{"compound": "K2NiSi2O6", "space_group": "Fdd2", "method": "r²SCAN", "largest single-site spin moment (m_max) [μ_B]": 1.690}
{"compound": "BaCuMnF7", "space_group": "No. 15", "method": "PBE+U", "largest single-site spin moment (m_max) [μ_B]": 3.830}